a single Si adatom on Ru(0001)
functional: r2SCAN+rVV10
remark: this method missed its lab check on barriers
minimum activation energy for surface diffusion by hopping: 0.377 eV

amorphous Al2O3 with 7.2 OH per nm², reaction O-H* + WCl5 → O-WCl4* + HCl at a full inhibitor layer of acetylacetone (enol) (bound by Hacac + OH* → C5H7O2* + H2O; 3.6 per nm²), less one molecule per cell,, 1.11 nm² cell, gas at 10 Pa
functional: transition-state theory on optB88-vdW//r2SCAN+rVV10
remark: not checked against measurements; a product has no bond to the surface, and might desorb; a surface atom is drawn up, over an unknown barrier; from a constrained structure, not a true saddle; one patch of a glass that a learned potential made; the slab has a lower form; the top may be a constrained point on the way into the layer; with estimated vibrations
log10(k_rev/s⁻¹) at 400 °C: 2.8